DFT results

formula  symmetry  theory  result
Sn₂Ru₂La₂N  C2/m  r²SCAN  mean Bader basin volume V_Bader of La 22.7 Å³; mean Bader basin volume V_Bader of Ru 20.7 Å³; mean Bader basin volume V_Bader of Sn 26.9 Å³; mean Bader basin volume V_Bader of N 12.0 Å³
ZnCuNi₃La  P2/m  r²SCAN  principal EFG component V_zz at the La site 8.31 ×10²¹ V/m²; EFG asymmetry parameter η at the La site 0.51; abs(C_Q) for La 41.4 MHz; highest zero-field quadrupole resonance frequency of the La nuclei 8.64 MHz; principal EFG component V_zz at the Cu site 5.45 ×10²¹ V/m²; EFG asymmetry parameter η at the Cu site 0.60
ZnIrMgSr  R3m  r²SCAN  V/N 24 Å³ per atom
InAu₂Zr₂  P4/mbm  r²SCAN  plasma frequency 3.38 eV; v_F,rms 4.23 ×10⁵ m/s; product of resistivity and mean free path 19.6 ×10⁻¹⁶ Ω m²; lowest Drude plasma frequency 2.83 eV; largest principal plasma frequency 4.28 eV; resistivity scaling figure of merit ρλ for the best axis 12.0 ×10⁻¹⁶ Ω m²
W₂NCl₉  P2₁/c  r2SCAN+rVV10  shortest W–N distance 1.73 Å; shortest W–Cl distance 2.27 Å
epsilon-FeSi  P213  r²SCAN  mean Bader effective charge Q_B of Fe -0.21 e; mean Bader effective charge Q_B of Si 0.21 e
Rh₃FeMg₂  P4/mmm  r²SCAN  real part ε_1 of the complex permittivity for 633 nm light -3.5; imaginary part of the dielectric constant at a wavelength of 633 nm 21
AlZnMo₄C₂  P6̄m2  r²SCAN  elastic stiffness C11 352 GPa; elastic stiffness C12 95.1 GPa; elastic stiffness C13 151 GPa; elastic stiffness C33 310 GPa; elastic stiffness C44 139 GPa
Al₈WHf₃  R3m  r²SCAN  perceptual lightness L* 79; CIE a* 0.00; CIE b* -1; CIELAB chroma 1
AlMn₄Ti₅  P4/mmm  r²SCAN  optical absorption per unit volume of a small spherical particle in water between 400 and 700 nm 9.5 μm²/μm³; optical absorption per unit volume of a small spherical particle in water between 700 and 1350 nm 4.5 μm²/μm³
C₁₄H₁₀O₆U  C2/m  HSE  calculated direct gap E_g^dir 3.11 eV; calculated fundamental gap including spin–orbit effects 3.03 eV; calculated smallest direct gap including spin–orbit coupling (SOC) 3.03 eV
AuSr₈P₅  I4̄  r2SCAN+rVV10 shifted to the HSE06 gap  long-wavelength limit of the optical refractive index n_∞ 2.94; ε_∞ 8.62; n at 589 nm 3.75; double refraction at long wavelengths 0.116; birefringence at 589 nm 0.383; photon energy at which the direct absorption coefficient reaches 1 μm⁻¹ 1.77 eV